Calculated properties

At the HSE06 hybrid DFT level, Ga4AlBSb6 [P3m1] (remark: doubtful) shows a computed min. direct gap of 0.290 eV. According to r2SCAN meta-GGA, VCoGe [P63/mmc] has a min. optical phonon freq. at Γ (imag. as negative) of 72.12 1/cm. At the DFT (PBEsol) level, Cr2Ni5Pt [I4/mmm] shows an incompressibility of 230 GPa. At the DFT (PBEsol) level, Sc2AgGa3 [P3m1] shows a c33 of 132.0 GPa, a c44 of 66.48 GPa, an intraband plasma frequency ω_p (isotropic average) of 2.702 eV, an intraband plasma frequency ω_p (E ∥ ab) of 3.038 eV, a ħω_p,c of 1.855 eV and a directionally averaged resistivity–mean free path product of 30.55 10⁻¹⁶ Ω m².